{"formula": "BeH2", "sg": "No. 122", "case": "uniaxial ε_[100] = -3.6%, ε_⊥ = 0", "xc": "QSGW", "theoretical band gap [eV]": 8.06}
{"formula": "Fr5CuO2Po", "sg": "No. 123", "xc": "PBEsol", "remark": "doubtful: the gap is so narrow that the bands may be crossed or inverted", "theoretical band gap [eV]": 0.14}
{"formula": "orthorhombic Bi2SiO5", "sg": "No. 36", "case": "[100] axis strained uniaxially by -3%", "xc": "DD-r2SCANH", "theoretical band gap [eV]": 4.60}
{"formula": "La2Zn2PSbO2", "sg": "No. 99", "case": "[100] axis strained uniaxially by +3%", "xc": "HSE06", "theoretical band gap [eV]": 0.56}
{"formula": "Sc4Se3STe2", "sg": "C2", "case": "+2% biaxial strain in the (010) plane", "xc": "HSE03+SOC", "theoretical band gap [eV]": 1.29}
{"formula": "TiSnO4", "sg": "No. 119", "xc": "MS2", "theoretical band gap [eV]": 2.86}
{"formula": "SrFe2S4", "sg": "No. 87", "xc": "HSE06", "theoretical band gap [eV]": 2.55}
{"formula": "CuHfO3", "sg": "No. 161", "xc": "PBEsol+SOC", "theoretical band gap [eV]": 0.00}
{"formula": "TaMoAu2", "sg": "No. 47", "case": "at the lattice parameters of TaMoIr2", "xc": "PBEsol", "theoretical band gap [eV]": 0.00}
{"formula": "GaAlNSb", "sg": "Pmn21", "xc": "MN12-SX", "theoretical band gap [eV]": 0.00}
{"formula": "Mo2Sn3Si", "sg": "Fmm2", "xc": "HSEsol", "theoretical band gap [eV]": 0.00}
{"formula": "1T-PtSe2", "sg": "P-3m1", "case": "+1.5% uniaxial strain along [11-20]", "xc": "HSE06+D3(BJ)", "remark": "doubtful: it relaxed to a cell whose proportions differ from the given one's by over 8%", "theoretical band gap [eV]": 0.00, "expt.": "PtSe2 (1T, P-3m1): band gap 0.62 eV (film, bilayer, scanning tunneling spectroscopy)"}
{"formula": "Ca2SbH", "sg": "No. 129", "xc": "r²SCAN", "theoretical band gap [eV]": 0.78}
{"formula": "Sb2Se2Te", "sg": "R-3m", "case": "at 6 GPa", "xc": "LDA", "theoretical band gap [eV]": 0.00}
{"formula": "Hf3SSe2Te3", "sg": "No. 156", "xc": "MN12-SX", "theoretical band gap [eV]": 0.00}
{"formula": "ordered InSe0.75S0.25", "sg": "No. 160", "case": "[11-20] axis strained uniaxially by +0.5%", "xc": "RS-DDH", "theoretical band gap [eV]": 1.26}